Computed values

Pb2ZrTiO6 (R3m), Ru on Zr's site
functional: r²SCAN with HSE06 band edges
remark: less sure for a partly filled d or f shell; a charge may not be stable; the host's gap is unsure
acceptor ionization energy (0/1-): 2.17 eV
transition level ε(0/1-) measured down from the CBM: 1.71 eV
transition level ε(1-/2-) measured from the VBM: 2.38 eV
transition level ε(1-/2-) measured down from the CBM: 1.50 eV

zinc selenide, Pd-for-Zn substitution
functional: r²SCAN with HSE06 band edges
remark: less sure for a partly filled d or f shell; the host's gap may be too narrow
transition level ε(1+/0) measured from the VBM: 0.49 eV
donor ionization energy (1+/0): 1.93 eV
acceptor ionization energy (0/1-): 1.43 eV
transition level ε(0/1-) measured down from the CBM: 0.99 eV

hafnon (hafnium silicate), Mn-for-Si substitution
functional: HSE06 hybrid DFT
remark: less sure for a partly filled d or f shell; a charge may not be stable; the host's gap may be too narrow; this method missed its lab check
transition level ε(2+/1+) measured from the VBM: 0.10 eV
transition level ε(2+/1+) measured down from the CBM: 7.15 eV

C on an inner site of N in free-standing monolayer WSi2N4
functional: HSE06 hybrid DFT
remark: a shallow level, mostly set by the cell's size; depends on the cell's size; such values missed their lab check
acceptor ionization energy (0/1-): 0.50 eV
transition level ε(0/1-) measured down from the CBM: 2.13 eV
ε(0/-1) vs. vacuum: -4.98 eV